Calculated properties

At the DFT-r2SCAN level, a (113) slab of CaPdIn5 [P4/mmm] shows a WF of 3.83 eV. At the r2SCAN+rVV10 level, a (211) slab of Ta3Ga2N [P4132] shows a WF of 3.92 eV. At the DFT-r2SCAN level, a (010) slab of Y3Sn4 [Cmcm] shows a WF of 3.59 eV. According to DFT-r2SCAN, a (100) slab of ZrPd6Zn [P4/mmm] has a WF of 4.67 eV.